First-principles data

formula & system & method & remark & result \\
\hline
[AuCl$_{4}$]⁻ anion in water & square-planar configuration, multiplicity 1 & ωB97M-V/SMD//B3LYP-D4 with no outer waters & - & E(HOMO) -10.027 eV; LUMO energy (may be a diffuse state) -2.040 eV; solvation energy from a continuum solvent model -178.7 kJ mol⁻¹; dipole moment in the center-of-mass frame 0.01 D \\
[Ag(CN)(H$_{2}$O)$_{2}$] in aqueous solution & distorted T-shaped, singlet, ligand bound by 1 C; ligand, in any protonation state: cyanide & ωB97M-V/SMD//B3LYP-D4 with no outer waters & - & E(HOMO) -9.754 eV; LUMO energy (may be a diffuse state) 0.700 eV; solvation energy from a continuum solvent model -112.1 kJ mol⁻¹; electric dipole moment (μ) 13.51 D \\
[ZrF$_{4}$(H$_{2}$O)$_{4}$] in aqueous solution & triangular dodecahedron, spin multiplicity 1 & ωB97M-V/SMD//B3LYP-D4 with no outer waters & - & E(HOMO) -11.887 eV; LUMO energy (may be a diffuse state) 0.570 eV; solvation energy from a continuum solvent model -140.2 kJ mol⁻¹; electric dipole moment (μ) 4.53 D \\
aqueous [Zn(NO3)2(H2O)4] & octahedral, singlet, ligand bound by 2 O; ligand, in any protonation state: nitrate & ωB97M-V/SMD//B3LYP-D4 with no outer waters & - & E(HOMO) -10.386 eV; LUMO energy (may be a diffuse state) 0.510 eV; solvation energy from a continuum solvent model -190.9 kJ mol⁻¹; electric dipole moment (μ) 15.98 D \\
[Hf(OH)$_{5}$(H$_{2}$O)]⁻ anion in water & singlet with an octahedral ligand arrangement & ωB97M-V/SMD//B3LYP-D4 with no outer waters & - & E(HOMO) -10.175 eV; LUMO energy (may be a diffuse state) 0.758 eV; solvation energy from a continuum solvent model -356.9 kJ mol⁻¹; dipole moment in the center-of-mass frame 8.12 D \\
dication [Ni(OH)(H$_{2}$O)$_{5}$]²⁺ in water & geometry: octahedral, multiplicity: 4 & ωB97M-V/SMD//B3LYP-D4 with no outer waters & a ligand is largely a radical, so the oxidation state is only formal & E(HOMO) -11.489 eV; LUMO energy (may be a diffuse state) -3.040 eV; solvation energy from a continuum solvent model -945.9 kJ mol⁻¹; dipole moment in the center-of-mass frame 6.01 D \\
dication [Au(NH$_{3}$)$_{2}$(OH)(H$_{2}$O)]²⁺ in water & square-planar configuration, multiplicity 1 & ωB97M-V/SMD//B3LYP-D4 with no outer waters & - & E(HOMO) -11.365 eV; LUMO energy (may be a diffuse state) -1.326 eV; solvation energy from a continuum solvent model -967.6 kJ mol⁻¹; dipole moment in the center-of-mass frame 7.69 D \\
dication [Zn(C$_{2}$H$_{3}$N$_{3}$)(H$_{2}$O)$_{5}$]²⁺ in water & octahedral, singlet, ligand bound by 1 ring N, protonated at ring N; ligand, in any protonation state: 1,2,4-triazole & ωB97M-V/SMD//B3LYP-D4 with no outer waters & - & E(HOMO) -10.613 eV; LUMO energy (may be a diffuse state) 0.319 eV; solvation energy from a continuum solvent model -862.8 kJ mol⁻¹; dipole moment in the center-of-mass frame 10.75 D \\